DFT results

* gaseous Cu(nacnac)(PF3), name: (N,N'-dimethyl-2,4-pentanediiminato)(trifluorophosphine)copper: ωB97X-D3(BJ) Hirshfeld charge of the copper atom 0.34 e, Hirshfeld charge on the N,N'-dimethyl-2,4-pentanediiminato ligand -0.32 e, Hirshfeld charge q(PF₃) -0.02 e